DFT results

r²SCAN+rVV10 run on H/Ge(001)-(2×1), H-covered everywhere but the reaction site, reaction GeH3SiH3(g) → GeH2SiH3* + H* (dissociative adsorption) at the two atoms of one dimer (bare Ge and bare Ge), 2.56 nm² surface cell finished: transition-state interatomic distance of the Ge–Ge bond made in the reaction = 3.01 Å, TS distance between the H and Ge atoms that become bonded = 1.66 Å, TS bond length of the Ge–H bond that is cleaved = 1.85 Å, lower bound on ν_imag at the transition state = 202 cm⁻¹